First-principles data

Formula	Symmetry	System	Theory	Remark	Formation energy E_f [eV]
tetragonal Al5ScN6	P-4m2	neutral hydrogen interstitial defect (H(i)), 48-atom cell, chemical potentials of the pure elements	DFT (r2SCAN)	-	1.86
trigonal Al4GaInAs6	P3m1	neutral gallium-site vacancy (V(Ga)), 48-atom cell, chemical potentials of the pure elements	DFT (LDA)	doubtful	3.37
monoclinic Cu3Au2Pt	C2/m	neutral oxygen interstitial defect (O(i)), 36-atom cell, chemical potentials of the pure elements	SOGGA	doubtful: it includes the strain energy of another functional's geometry	0.73
trigonal MoTa5N6	P31m	neutral nitrogen-site vacancy (V(N)) (next to 5 Ta), 36-atom cell, chemical potentials of the pure elements	BEEF-vdW	doubtful: it includes the strain energy of another functional's geometry	2.64
rhombohedral NiCo3V2Si6	R3m	neutral silicon-site vacancy (v(Si)) (site 3 of 6), 36-atom cell, chemical potentials of the pure elements	hybrid DFT (HSE06)	doubtful: it includes the strain energy of another functional's geometry	3.60
HfNiCuIn	P-3m1	neutral Hf-on-Cu antisite, 32-atom cell, from the pure elements	hybrid DFT (HSE06)	doubtful: it includes the strain energy of another functional's geometry	2.37
tetragonal Ni8Si	I4/mmm	neutral hydrogen interstitial defect (H(i)), 27-atom supercell, Ni-rich conditions	r2SCAN+rVV10	doubtful: it includes the strain energy of another functional's geometry	0.02
orthorhombic Mg2Li4SiGe	Cmm2	neutral magnesium-site vacancy (V(Mg)) (site 3 of 3), 32-atom cell, chemical potentials of the pure elements	PBEsol+D3	doubtful: it includes the strain energy of another functional's geometry	0.64
rhombohedral Pt3Y8PSe4	R-3m	neutral yttrium-site vacancy (V(Y)) (next to 1 P, 2 Pt and 3 Se), 32-atom cell, chemical potentials of the pure elements	DFT (r2SCAN)	-	2.96
monoclinic Zn8AuMg3	Cm	neutral magnesium-site vacancy (V(Mg)) (next to 3 Au, 1 Mg and 12 Zn), 36-atom cell, chemical potentials of the pure elements	PET-OMAD-S (machine-learned potential)	-	1.13
Ti3GaC	Cmmm	neutral C vacancy, 30-atom cell, from the pure elements	r2SCAN+D3(BJ)-ATM	-	2.66
orthorhombic VTi2Ge6	C222	neutral titanium-site vacancy (v(Ti)), 36-atom cell, chemical potentials of the pure elements	DFT (LDA)	doubtful: it includes the strain energy of another functional's geometry	3.36